Within HISS, Zr on Si's site next to interstitial O in α-quartz SiO2 (space group P3221) (net spin 2 μB at charge +2 and 1 μB at charge +1) (remark: it has rearranged away from the named sites; such values missed their lab check) is found to have a vertical emission energy if radiative (electron capture at charge +2) of 5.36 eV and a vertical photoionization energy (hole release from charge +2) of 3.61 eV.

Within HISS, Ca on Ga's site next to a vacancy of Ga in β-Ga2O3 (space group C2/m) (on the Ga site with 4 O neighbours at a mean 1.84 Å and the Ga site with 6 O neighbours at a mean 2.00 Å, net spin 2 μB at charge 0 and 1 μB at charge -1) (remark: the same atoms are lower as another defect; such values missed their lab check) is found to have a vertical emission energy if radiative (electron capture at charge 0) of 1.58 eV and a vertical photoionization energy (electron release from charge -1) of 4.40 eV.

Within HSE06, Sb on Si's site next to Zn on Si's site in diamond cubic Si (space group Fd-3m) (net spin 1 μB at charge 0 and 0 μB at charge -1) (remark: such energies were too low in their lab check) is found to have a vertical emission energy if radiative (electron capture at charge 0) of 0.69 eV, a vertical photoionization energy (electron release from charge -1) of 0.93 eV, a vertical emission energy if radiative (hole capture at charge -1) of 0.21 eV and a vertical photoionization energy (hole release from charge 0) of 0.44 eV.

Within DD-r2SCAN, C on O's site in HfO2 (space group Pca21) (on the O site with 4 Hf neighbours at a mean 2.18 Å, net spin 1 μB at charge +3 and 0 μB at charge +2) (remark: it has rearranged away from the named sites; such values missed their lab check) is found to have a vertical emission energy if radiative (electron capture at charge +3) of 2.28 eV, a vertical photoionization energy (electron release from charge +2) of 4.74 eV, a vertical emission energy if radiative (hole capture at charge +2) of 2.14 eV and a vertical photoionization energy (hole release from charge +3) of 4.60 eV.

Within r2SCAN, Oᵢ in ordered Hf₀.₅Zr₀.₅O₂ (space group Pc) (net magnetization 0 μB (q = +2), 1 μB (q = +1), metastable geometry for q = +2) (remark: one charge is never the lowest (negative U); one charge would lose its carrier to a band; such energies were too low in their lab check) is found to have a vertical emission energy if radiative (electron capture at charge +2) of 1.43 eV.

Zrᵢ in monoclinic zirconium(IV) oxide (space group P2₁/c) (spin-polarized, total moment 0 μB at charge state +2 and 1 μB at charge state +1) was studied in r2SCAN (remark: a lower electronic state was found; the host also self-traps holes; such energies were too low in their lab check), where its vertical emission energy if radiative (hole capture at charge +1) equals 2.51 eV and its vertical photoionization energy (hole release from charge +2) equals 3.89 eV.

Niᵢ in α-aluminum(III) oxide (space group R-3c) (spin-polarized, total moment 1 μB at charge state +3 and 2 μB at charge state +2) was studied in HSE06 (remark: such energies were too low in their lab check), where its vertical emission energy if radiative (electron capture at charge +3) equals 6.04 eV and its vertical photoionization energy (hole release from charge +3) equals 2.08 eV.

As on Si's site next to a vacancy of Si in 4H-SiC (space group P63mc) (on the quasi-cubic site of Si and the quasi-cubic site of Si, net spin 2 μB at charge -1 and 1 μB at charge -2) was studied in HSE06 (remark: the spin is unsure; such energies were too low in their lab check), where its vertical emission energy if radiative (electron capture at charge -1) equals 0.49 eV, its vertical photoionization energy (electron release from charge -2) equals 1.17 eV, its vertical emission energy if radiative (hole capture at charge -2) equals 1.97 eV and its vertical photoionization energy (hole release from charge -1) equals 2.65 eV.

Within HSE06, Rh on Ga's site in zinc-blende GaAs (space group F-43m) (net spin 2 μB at charge 0 and 3 μB at charge -1) (remark: the spin is unsure; such energies were too low in their lab check) is found to have a vertical emission energy if radiative (electron capture at charge 0) of 0.54 eV, a vertical photoionization energy (electron release from charge -1) of 0.84 eV, a vertical emission energy if radiative (hole capture at charge -1) of 0.51 eV and a vertical photoionization energy (hole release from charge 0) of 0.81 eV.

Within HISS, the (Zn_Al–v_Al) defect complex in aluminium nitride (spin-polarized, total moment 3 μB at charge state +1 and 2 μB at charge state 0) (remark: the same atoms are lower as another defect; the spin is unsure; may be a broken-symmetry spin state; such values missed their lab check) is found to have a vertical emission energy if radiative (electron capture at charge +1) of 4.66 eV, a vertical photoionization energy (electron release from charge 0) of 6.49 eV, a vertical emission energy if radiative (hole capture at charge 0) of 0.12 eV and a vertical photoionization energy (hole release from charge +1) of 1.95 eV.

Sc_Y in bixbyite yttrium sesquioxide (Y site in a shell of 6 O, mean radius 2.28 Å, charge states 0 and -1 with net moments of 0 μB and 1 μB respectively) was studied in r2SCAN (remark: the host also self-traps holes; such energies were too low in their lab check), where its vertical emission energy if radiative (hole capture at charge -1) equals 3.35 eV.

Within r2SCAN, C on La's site in hexagonal La2O3 (space group P-3m1) (net spin 0 μB at charge -1 and 1 μB at charge -2, in a metastable form at charge -1) (remark: it has rearranged away from the named sites; one charge is never the lowest (negative U); the same atoms are lower as another defect; the host also self-traps holes; such energies were too low in their lab check) is found to have a vertical emission energy if radiative (hole capture at charge -2) of 2.31 eV.